First-principles data

1. OH-terminated amorphous HfO₂ (6.7 OH nm⁻²), reaction HfCl4 → HfCl3* + Cl* at a full inhibitor layer of imidazole (bound by imidazole + OH* → C3H3N2* + H2O; 3.3 per nm²), 1.19 nm² cell, gas at 10 Pa: transition-state theory on r2SCAN+rVV10 (remark: not checked against measurements; from a constrained structure, not a true saddle; one patch of a glass that a learned potential made; the product can fall back, so it assumes a further step that takes 1 s; with estimated vibrations) log10 of the net rate per site in s⁻¹, ignoring competing reactions (150 °C) -3.8, log10 of the net rate per site in s⁻¹, ignoring competing reactions (250 °C) -2.8, log10 of the net rate per site in s⁻¹, ignoring competing reactions (350 °C) -2.2